Simulation summary

crystal, case, method, remark, activation energy of the reverse reaction from the separately adsorbed products [eV]
reaction CH3OH* → CH3* + OH* on Ir(111) precovered with 1.9 hfac per nm², "1.61 nm² cell, hfac: hexafluoroacetylacetonate", optB88-vdW//rev-vdW-DF2, "the same calculation in rev-vdW-DF2 missed its lab check on clean surfaces' barriers; the layer rearranges into a higher form than its reference, and a lower one may exist", 1.86
HCOOH* dissociation to COOH* + H* on C₂H₅/Ru(101̄5) with 5.9 C₂H₅ species/nm², supercell area of 1.35 nm², rev-vdW-DF2, "this method missed its lab check on clean surfaces' barriers; the layer rearranges into a lower form than its reference; the layer rearranges into a higher form than its reference, and a lower one may exist; the layer has a lower arrangement that the search missed; the search may have missed a lower arrangement of the layer", 1.41